Ni5AsTe2 in I4/mmm by r2SCAN+rVV10 → magnetic moment 0.00 μB/atom
Pt$_5$In$_2$ in Cccm, (1 3 0) face by DFT-r2SCAN → surface energy γ 1.23 J/m^2
Cr$_4$Re in I4/m, (1 2 0) face by DFT-r2SCAN → work function φ 4.12 eV
Be$_2$PN$_3$ in Cmc2$_1$, bands: hse06, direction: fastest, kelvin: 300, field: 100, length: 50 by ensemble Monte Carlo (on r2SCAN's valleys corrected by HSE06) → electron peak velocity v$_{peak}$ 1.93 10⁷ cm/s, field strength at which the electron drift velocity rises to 90% of its maximum 250 kV/cm, percentage fall in electron velocity from its maximum on doubling the field 5 %, drift velocity of electrons in an electric field of 100 kV/cm 1.48 10⁷ cm/s, average carrier energy for electrons under a 100 kV/cm applied field 0.071 eV, average electron velocity over the first 50 nm at 100 kV/cm 1.38 10⁷ cm/s
Zn$_{16}$Hf$_7$NbO$_{32}$ in C2/m by DFT-r2SCAN → average volume per atom 12.7 Å3/atom
PbSbO$_2$I in Cmcm, (1 1 0) face by r2SCAN+rVV10 → surface energy γ 0.42 J/m^2
Ta$_5$Al$_3$C in P6$_3$/mcm, Co at an interstitial site by DFT-r2SCAN → Co binding energy (one added atom) -2.54 eV, partial atomic volume of a single added Co atom 13.5 Å^3, net spin moment change of the simulation cell after inserting one cobalt atom 0.00 Bohr magnetons
Fe$_3$B$_2$ in P4/mbm by DFT-r2SCAN → average volume per atom 8.8 Å3/atom
Pb4SnTeS4 in R3m by r2SCAN+rVV10 → formation energy -0.58 eV atom⁻¹
Hf$_4$InN in P2/m, dilute Cr dopant by DFT-r2SCAN → Cr solution enthalpy 0.76 eV, chromium solution energy E$_{sol}$ at saturation 0.76 eV, Cr impurity relaxation volume Ω$_{rel}$ -3.3 Å^3
PrAuGa$_3$ in I4mm by r2SCAN+rVV10 → average volume per atom 19.9 Å3/atom
Na$_2$HgSnS$_4$ in I$\bar{4}$ by DFT-r2SCAN → magnetic moment 0.00 μB/atom
Zr$_2$CuSb$_3$ in P$\bar{4}$m2, (0 0 1) face by DFT-PBEsol → work function φ 4.56 eV
LaYO$_2$(O$_2$) in Cm, Li incorporated on the Y sublattice by r2SCAN, against HSE06's band edges → donor depth below E$_c$ 4.83 eV, depth ΔE of the deepest defect level from the closer of E$_c$ and E$_v$ 1.80 eV
SrV$_2$O$_5$ in Pmmn by r2SCAN+U → magnetic moment 0.00 μB/atom
Ti3GeO8 in C222 by a calculation of effective masses (r2SCAN on HSE06's structure, without spin-orbit coupling) → average effective mass of holes 3.27 m₀, hole effective mass in the lightest direction 2.94 m₀, hole effective mass in the heaviest direction 3.49 m₀, density of states effective mass of holes m$_{dh}$ 5.75 m₀, separation ΔE between the top valence band and the next lower band at the hole band edge 0.21 eV, minimum splitting between the top two valence bands near the VBM 0.08 eV